DFT results

We ran r²SCAN+rVV10 with HSE06 band edges on Cd on Cu's site in Cu2CdGeTe4 in I-42m (in the growth that favours it most) and found that its defect formation energy at the valence band maximum (q = +1) is 0.11 eV and its defect formation energy at the valence band maximum (q = 0) is 0.78 eV.